Calculations on neutral v(O) in PdAs2O6 [P-31m, No. 162] (oxygen chemical potential at its upper limit) with r2SCAN meta-GGA yield a formation energy of 3.74 eV.

With r2SCAN meta-GGA, we obtain for triclinic NiV2O6 a bulk modulus of 113 GPa.

Calculations on KV3O7 [Pmmn, No. 59] with r2SCAN+U yield a shear modulus of 21 GPa and a Young's modulus of 52 GPa.

With HSE06 hybrid DFT, we obtain for Sr3W2O9 [C2/c, No. 15] a calculated least direct gap of 4.45 eV, a calculated band gap with spin-orbit coupling of 4.39 eV, a density of 7.08 g/cm³ and an energy above competing phases of 29 meV/atom.

Calculations on the MgGa2S4(011) surface [Imma, No. 74] with r2SCAN meta-GGA (remark: may be polar) yield a surface energy of 0.99 J/m².

Calculations on Zn2SeS [P-4m2, No. 115] with r2SCAN+rVV10 yield a share of the equilibrium shape on {001} of 0.2 %.

Calculations on Ti5Si2C3 [R-3m, No. 166] with r2SCAN meta-GGA yield a magnetic moment of 0.00 μB per atom.

With r2SCAN meta-GGA, we obtain for a neutral O vacancy in 2H-CuGaO2 [P63/mmc] a change of the net moment by a vacancy of 0.00 μB.

Calculations on the Ni5B3(130) surface [Cmcm, No. 63] (spin polarization neglected) with r2SCAN meta-GGA yield a work function of 5.36 eV.

Calculations on Hf2VFeAl2 [Amm2] with r2SCAN meta-GGA yield a bulk modulus of 128 GPa.

With r2SCAN meta-GGA, we obtain for the YGe2(061) surface [Cmmm, No. 65] a work function of 4.30 eV.

Calculations on Na3MoCl6 [P-31c, No. 163] with r2SCAN+rVV10 yield a calculated band gap of 2.63 eV.

Calculations on ScHfCN [R3m, No. 160] with r2SCAN meta-GGA yield a bulk modulus of 220 GPa.

Calculations on Ca2Hf7O16 [R-3, No. 148] with a fit to the RPA's screening (on r2SCAN's bands) yield an inverse range of the screening of 1.46 Å⁻¹.

With r2SCAN meta-GGA, we obtain for the VMn2B4(015) surface [Immm, No. 71] a surface energy of 2.83 J/m².

Calculations on Sr2AuSb [Fm-3m, No. 225] with r2SCAN meta-GGA yield a formation energy of -1.07 eV per atom.

Calculations on Hf2AgN [P6_3/mmc, No. 194] with HSE06 hybrid DFT yield a formation energy of -0.88 eV per atom.

Calculations on neutral v(O) in double perovskite Sr2CoTeO6 with r2SCAN+U yield a change of the net moment by a vacancy of 0.00 μB.

Calculations on Sc3GeN2 [P6_3/mmc, No. 194] with r2SCAN+rVV10 yield a density of 4.69 g/cm³, an energy above competing phases of 47 meV/atom, a cohesive energy of 6.15 eV/atom and a states at Fermi level of 0.18 per eV per atom.

Calculations on La3Sb2Te [Immm] (element: Sb) with r2SCAN+rVV10, calibrated yield an isomer shift of ¹²¹Sb of 1.14 mm/s.

Calculations on CaNi2Al [P6_3/mmc, No. 194] with r2SCAN meta-GGA yield a formation energy of -0.36 eV per atom.

Calculations on Y3PtAg2 [P4/mmm, No. 123] with r2SCAN meta-GGA yield a bulk modulus of 84 GPa.

With r2SCAN meta-GGA, we obtain for La2ScSi2 [P4/mbm, No. 127] a formation energy of -0.75 eV per atom.

With r2SCAN meta-GGA, we obtain for the Dy4SnTe3(100) surface [I4/mmm, No. 139] (remark: on (100), N next to Dy, H to Dy and Sn) a barrier to splitting adsorbed NH3 in r2SCAN of 1.23 eV, a barrier to splitting gaseous NH3 in r2SCAN of 0.17 eV and a transition-state energy for splitting NH3 in r2SCAN of 0.172 eV.